formula & symmetry & system & method & theoretical energy gap [eV] \\
\hline
CaRu$_{2}$Ga$_{3}$ intermetallic & Cmcm & (110) surface, t$_{film}$ = 18.1 Å & hybrid DFT (HSE06) & 0.00 \\